PBEsol gives the band of the Hf-O stretch of O bonded to Hf and Si (mixed with the motion of the slab's own bonds; one mode per cell) at the reacting site after the step O-H* + Hf(NEtMe)4 → O-Hf(NEtMe)3* + HNEtMe on Si(100)-(2×1), with one OH and one H on each dimer, and every OH on the same side of the row (1.2 nm² cell) (remark: not checked against measurements; the product may have lower forms) an infrared intensity (per cell, field normal to the surface) of 6.4 km/mol.